Computed values

Crystal & Space group & Case & Method & Remark & Binding energy to the dislocation (positive if they attract, Fermi level at mid-gap, charge 0 at the core and +1 in the bulk) [eV] & Binding energy to the dislocation (positive if they attract, charge +1) [eV] & Binding energy to the dislocation (positive if they attract, charge 0) [eV] & Binding energy to the dislocation (positive if they attract, charge -1) [eV] \\
\hline
SiC & P6$_{3}$mc & Si-site N at the Si-core 90° partial (Shockley type, basal plane), 4H polytype, Burgers vector 1/3⟨1-100⟩, line along ⟨11-20⟩, glide plane (0001), core structure: glide set, with the double-period reconstruction, one defect per 12.3 Å of line & r2SCAN & this method missed its lab check in Si & 3.40 & 2.90 & 3.43 & 3.66 \\